First-principles data

Gd2TiO5 [Pnma], interstitial Zn / DFT (r2SCAN) / volume occupied by a single inserted Zn atom 7.7 Å3 / total magnetic moment of the cell with one extra Zn atom relative to the pristine cell 2 μB
Ta2ZnGa5 [P-4m2], (113) surface / DFT (r2SCAN) / work function φ 4.22 eV
rhombohedral IrRu2Ba3O9 [#166] / DFT (r2SCAN) / incompressibility 114 GPa
orthorhombic Cr7C3, (111) surface, spin-paired calculation / DFT (PBEsol) / work function φ 4.41 eV